Formula  System  Theory  Remark  Ea (from the adsorbed state) [eV]  TS energy relative to isolated reactants [eV]  Reverse activation energy [eV]  Overall reaction barrier, taken as the greatest climb from any state to one after it [eV]
a-SiO₂ (4.1 F/nm²)  etch step (*O)2SiF2 + CF2(g) → (*O)SiF2-CF2-*O (CF2 inserting into the Si-O back bond; once the site has reacted with 1 HF), at a site with one Si that starts bonded to F at 1.56, F at 1.57, O at 1.60 and O at 1.60 Å, whose 1.60 Å bond breaks, 1.45 nm² cell  RPBE//r2SCAN+rVV10  r2SCAN+rVV10 missed its lab check on barriers; one patch of a glass that a learned potential made; one site of one small amorphous model; the surface is metastable, as it has a lower form  0.73  0.89  0.96  0.89